DFT results

crystal & case & method & remark & result \\
\hline
Ru(0001) (clean) & band of the bend of CH bonded to two C and O (2 modes per cell) at the reacting site after the step AlMe2(OiPr) → AlMe(OiPr)* + Me*, 1.0 nm² supercell & DFT-PBEsol & not checked against measurements; the product may have lower forms & infrared intensity (per cell, field normal to the surface) 2.5 km/mol \\
amorphous 1:4:1 indium-gallium-zinc oxide & O atom (bonded to 1 Ga and 2 Zn; 2.63 Å from the defect) at an O vacancy with one H 2.0 Å away (charge -1; as H on metal; the missing O was bonded to 1 In and 2 Ga; the metals nearest to the vacant site are Ga at 1.5 Å, In at 1.6 Å, Ga at 2.3 Å, Ga at 3.3 Å and Zn at 3.6 Å) & HSE06 on r2SCAN geometries & such values missed their lab check; a learned potential made the glass; metals trap two of the electrons, and in HSE06 such forms are almost never as stable as charge +1 & quadrupole coupling C_Q of ¹⁷O 6.01 MHz \\